Simulation summary

Formula & System & Method & Remark & Result \\
\hline
reaction Sc(Me-amd)Cp2* → ScCp2* + Me-amd* on Al/Sc-terminated Al3Sc(111) precovered with 2.0 (Cp) per nm² & 2.03 nm² cell, Me-amd: N,N'-dimethylacetamidinate & harmonic transition-state theory on rev-vdW-DF2 & this method missed its lab check on clean surfaces' barriers; the barrier may be too high, as the path starts above the reactants' lowest state; the layer rearranges into a higher form than its reference, and a lower one may exist; DFT didn't follow the whole path; may be too fast, as any rise to the separated fragments isn't counted & log10 of the forward rate constant in s⁻¹ (200 °C) -18.2; log10 of the forward rate constant in s⁻¹ (300 °C) -13.3; log10 of the forward rate constant in s⁻¹ (400 °C) -9.8; log10 of the reaction probability per collision from the gas (300 °C, if the layer doesn't block it) -23.4 \\
CH$_2$CC* → CHCC* + H* on Al/Cu-terminated η2-CuAl(001) (axes b < c < a) & - & harmonic transition-state theory on optB88-vdW//rev-vdW-DF2 & the same calculation in rev-vdW-DF2 missed its lab check on barriers & log10 of the forward rate constant in s⁻¹ (200 °C) 2.2; log10 of the forward rate constant in s⁻¹ (300 °C) 4.2; log10 of the forward rate constant in s⁻¹ (400 °C) 5.6; log10 of the backward rate constant in s⁻¹ (300 °C, per site at unit coverages) 6.7 \\